According to HSE06 (relaxed in HSE06), N on O's site in amorphous InGaZnO4 of low density (5.24 g/cm³) (at an O site originally bonded to Zn at 2.02 Å, Zn at 2.04 Å, In at 2.22 Å, In at 2.23 Å) (remark: a learned potential made the glass; not checked against measurements, and a related check on crystals missed; one site in one model) has a transition level below conduction band (0/-1) of 1.30 eV and a transition level above valence band (0/-1) of 1.42 eV.
At the DD-PBE0 on HSE06 geometries level, Ni at the Hf position in monoclinic hafnium oxide (charge +1, spin 1/2, about C1 symmetry, nucleus: O with 1 Ni at 1.95 Å and 2 Hf at 2.37 to 2.40 Å, with the most spin) (remark: a lower, rearranged state exists; the ground state is unsure) shows an isotropic ¹⁷O hyperfine coupling a of -54.4 MHz, an axial ¹⁷O hyperfine coupling b (A∥ = a + 2b) of -130 MHz, a quadrupole coupling eQVzz/h of ¹⁷O of -12.9 MHz and a net spin on the atom (in its Voronoi cell) of 0.906 electrons.
According to optB88-vdW//rev-vdW-DF2, Ru(CH2CHCHCH)(a) → Ru(a) + CH2CHCHCH(a) on the (10-11) face of ruthenium (remark: this method puts whole depositions too far uphill) has a reaction energy (each species adsorbed separately) of -0.13 eV.
According to transition-state theory on HSE06-D3(BJ)//r²SCAN+rVV10, bis(cyclopentadienyl)ruthenium adsorbed on a full inhibitor layer of (dimethylamino)trimethylsilane (bound by SiMe3(NMe2) + H* → SiC3H9* + C2H7N; 2.8 per nm²) on OH-terminated amorphous SiO2 (4.1 OH nm⁻²) (1.45 nm² supercell, gas pressure 10 Pa) (remark: not checked against measurements; one patch of a glass that a learned potential made; the slab has a lower form; with estimated vibrations) has a log10 of the equilibrium fractional coverage by the intact molecule, ignoring reactions (250 °C) of -7.8.